Al$_{3}$IrZr$_{2}$ (R-3m, #166) / DFT-r2SCAN / D(E$_{F}$) with spin-orbit interaction: 0.50 per eV per atom / E$_{coh}$ (SOC): 5.55 eV atom⁻¹
AgO$_{4}$Te (P2/m, #10) / r2SCAN+rVV10 shifted to the HSE06 gap / refractive index along the b axis at 589 nm: 1.70 / n (λ = 589 nm, E at 48° to a): 1.24 / refractive index at 589 nm at 38° to the c axis: 2.06
NaGdIn2Br6 (C2) / r2SCAN+rVV10 / heat of formation: -1.5 eV atom⁻¹
Nb2Mn3Si (P63/mmc) / DFT-r2SCAN / D(E$_{F}$): 0.83 per eV per atom